Compound, Case, Functional, Remark, Enthalpy at 298 K relative to the separated reactants [kJ/mol]
reactant complex of the gas-phase protolysis NbH3Cp2 + HCl → NbH3CpCl + CpH, 2S+1 = 1, PBE0-D3(BJ)//ωB97X-D3(BJ), not checked against measurements, -33.4